Simulation summary

Compound, Case, Theory, Remark, std. dev. over atoms of the initial-state As 3d BE shift [eV]
In₀.₅Ga₀.₅As coherently grown on (001)-oriented InP, mean line of the regular As atoms inside the In0.5Ga0.5As in a stack, PBEsol on HSE06 geometries, one small model of the interface; the alloy is an ordered stand-in, 0.00